amorphous InGaZnO4 of low density (5.24 g/cm³), O atom (bonded to 2 Ga and 1 Zn; 3.04 Å from the defect) at an O vacancy holding one H (charge -1; as H on metal; the missing O was bonded to 1 In, 1 Ga and 1 Zn; nearest metals Zn at 1.5 Å, Ga at 1.9 Å, In at 2.2 Å, Zn at 2.7 Å and In at 3.1 Å) / LAK on r2SCAN geometries (remark: such values missed their lab check; a learned potential made the glass; metals trap two of the electrons, and in HSE06 such forms are almost never as stable as charge +1) / NQCC C_Q for ¹⁷O 4.82 MHz